Simulation summary

spin-polarised G0W0@HSE06 run on SrCu2O3 (Cmmm) finished: E(lowest unoccupied d) − E_CBM (G₀W₀/HSE06) = 0.00 eV
spin-polarised G0W0@HSE06 run on monoclinic vanadium(III) oxide finished: E(lowest unoccupied d) − E_CBM (G₀W₀/HSE06) = 0.00 eV
spin-polarised G0W0@HSE06 run on BaNi4O8 (#166) finished: E(lowest unoccupied d) − E_CBM (G₀W₀/HSE06) = 0.00 eV
spin-polarised G0W0@HSE06 run on AlTi2O5 (Cmcm) finished: E(lowest unoccupied d) − E_CBM (G₀W₀/HSE06) = 0.00 eV
spin-polarised G0W0@HSE06 run on AgP2S6V (#1) finished: E(lowest unoccupied d) − E_CBM (G₀W₀/HSE06) = 0.00 eV
spin-polarised G0W0@HSE06 run on FeTiO3 (ferrous titanate) (#9) finished: E(lowest unoccupied d) − E_CBM (G₀W₀/HSE06) = 0.00 eV
spin-polarised G0W0@HSE06 run on B6Ba2MnO12 (#148) finished: E(lowest unoccupied d) − E_CBM (G₀W₀/HSE06) = 1.66 eV
spin-polarised G0W0@HSE06 run on O8RbV4 (#12), start: HSE06 finished: E(lowest unoccupied d) − E_CBM (G₀W₀/HSE06) = 0.00 eV
spin-polarised G0W0@HSE06 run on O6SnV2 (#12) finished: E(lowest unoccupied d) − E_CBM (G₀W₀/HSE06) = 0.00 eV